amorphous InGaZnO4 of low density (4.75 g/cm³), Ga atom (bonded to 4 O at 1.83 to 1.90 Å), defect-free, quenched sample 8 / HSE06 on r2SCAN geometries (remark: such values missed their lab check; a learned potential made the glass) / ⁷¹Ga NMR quadrupolar coupling parameter C_Q: 18.8 MHz
dried a-SiO2 with strained, exposed Si and 1.4 × 10¹⁴ free OH groups per cm², band of the antisymmetric Hf-Cl stretch of Cl bonded to Hf (2 modes per cell) at the reacting site after the step O-H* + HfCl4 → O-HfCl3* + HCl, in-plane cell area of 1.5 nm² / GGA-PBEsol (remark: such values missed their lab check in r2SCAN+rVV10; one small patch, and a learned potential made the glass; the product may have lower forms) / intensity-weighted harmonic frequency ΣI_iω_i/ΣI_i: 393 cm^-1
the reaction Ru(CH3C(CH)CHC(CH2)CH3)(dmpd)* → Ru(dmpd)* + CH3C(CH)CHC(CH2)CH3* on Ru(0001), dmpd: 2,4-dimethylpentadienyl / harmonic transition-state theory on RPBE//rev-vdW-DF2 / log10(k1/s⁻¹), forward step, T = 200 °C: 10.3 / log10(k1/s⁻¹), forward step, T = 300 °C: 11.0 / log10(k1/s⁻¹), forward step, T = 400 °C: 11.4 / log₁₀(k_−1/s⁻¹), reverse step, per site with θ = 1 for each reacting adsorbate, T = 300 °C: 4.7
unsupported 5-cation-layer HfO2 (111) slab cleaved from the monoclinic P21/c phase, 49 Å² surface cell, 4 × (one O swapped for 2 F) on each of the top and bottom faces / r2SCAN+rVV10 (remark: not checked against measurements) / surface relaxation of the metal-layer spacing d_1,2 compared with the bulk crystal (first layer outermost, mean of both surfaces): 2.9 % / surface relaxation of the metal-layer spacing d_2,3 compared with the bulk crystal (first layer outermost, mean of both surfaces): 0.1 %